First-principles data

Formula, Space group, System, Functional, Work function [eV]
Sc6Ir5Pt, Cmmm, "(010) surface, 13.3 Å film", mBEEF, 4.09